Computed values

Tl3Sc3PaS8 (space group R-3m, no. 166), at 300 K | r²SCAN+rVV10 | lattice thermal conductivity within one 100 nm grain (a) 1.4 W/(m K) | lattice thermal conductivity within one 100 nm grain (b) 1.4 W/(m K) | lattice thermal conductivity within one 100 nm grain (c) 0.53 W/(m K)
α-P3N5 (space group C2/c), at 600 K | DFT (r2SCAN) | lattice thermal conductivity (a) 6.5 W/(m K) | lattice thermal conductivity (b) 3.8 W/(m K) | lattice thermal conductivity (c) 5.7 W/(m K)
Sr2SnO(PO4)2 (space group C2/c, no. 15) | DFT (r2SCAN) | vibrational free energy (50 K) 82 meV/atom | vibrational free energy (100 K) 80 meV/atom | vibrational free energy (200 K) 71 meV/atom | vibrational free energy (298 K) 55 meV/atom | vibrational free energy (600 K) -28 meV/atom | vibrational free energy (1000 K) -190 meV/atom
LuMoO4Br (space group P-1, no. 2) | DFT (r2SCAN) | electronic permittivity 3.87 | ionic permittivity 6.15 | refractive index 1.97 | birefringence 0.090 | reflectance below the gap 0.106 | electronic polarisability 14.0 Å³ per formula unit
Sn(SeO3)2 (space group P21/c), holes | HSE06 with spin–orbit coupling | Seebeck coefficient at 900 K (doping 1e+18 per cm³) 763 μV/K | Seebeck coefficient at 900 K (doping 1e+19 per cm³) 565 μV/K | Seebeck coefficient at 900 K (doping 1e+20 per cm³) 367 μV/K | Seebeck coefficient at 900 K (doping 1e+21 per cm³) 176 μV/K
Bi5Fe2O12 (space group C2/m, no. 12) | r²SCAN+U (remark: may be too low, without LO-TO splitting) | highest phonon frequency 588 cm-1
C10H16N2O8 (space group P-1, no. 2) | r²SCAN+rVV10 | isochoric specific heat at 298 K 1.15 J/(g K)
Ba3AlP3 (space group Cmce, no. 64) | r²SCAN+rVV10 and r²SCAN | electron Frohlich coupling 1.54 | electron polaron binding 44 meV | electron polaron mass 0.99 m_e | hole Frohlich coupling 1.75 | hole polaron binding 50 meV | hole polaron mass 1.3 m_e